Calculated properties

Q: What does WC give for MnNi5P [P4/mmm] (remark: doubtful: it includes the strain energy of another functional's geometry)?
A: The formation energy from the elements is -0.3 eV atom⁻¹.

Q: What does DFT (r2SCAN) give for Ni5Si [P-62m]?
A: The formation energy from the elements is -0.2 eV atom⁻¹.

Task: estimate the OFR2 result for MoPtCo [Cmmm] (remark: doubtful: it includes the strain energy of another functional's geometry).
Answer: formation energy from the elements -0.1 eV atom⁻¹

Task: estimate the r2SCAN+D3(BJ)-ATM result for C20H12As4S4 [C2/c].
Answer: formation energy from the elements 0.0 eV atom⁻¹

Task: estimate the r2SCAN+D3(BJ) result for Zr3SeTe5 [P3m1].
Answer: formation energy from the elements -1.1 eV atom⁻¹

Task: estimate the OFR2 result for TaNi7 [Fm-3m] (remark: doubtful: it includes the strain energy of another functional's geometry).
Answer: formation energy from the elements -0.1 eV atom⁻¹

Task: estimate the DFT (PBEsol) result for NiTlS [C2/m].
Answer: formation energy from the elements -0.3 eV atom⁻¹

Task: estimate the PET-OMat-S (machine-learned potential) result for CoAuAl [F-43m] (remark: not the ground state).
Answer: formation energy from the elements 0.1 eV atom⁻¹